DFT results

## amorphous SiO2 surface with an OH density of 4.1 nm⁻², reaction SiMe(NMe2)3 → SiC7H21N3(H)* (in which the surface's O-H bond parts, with what it took from the surface in brackets; SiMe(NMe2)3 = tris(dimethylamino)(methyl)silane), simulation cell cross-section 1.45 nm²
HSE06-D3(BJ)//r²SCAN+rVV10 results
remark: r2SCAN+rVV10 missed its lab check on barriers; one patch of a glass that a learned potential made; the reference surface relaxed to a lower form; the slab has a lower form
transition-state energy relative to the separated reactants: -1.02 eV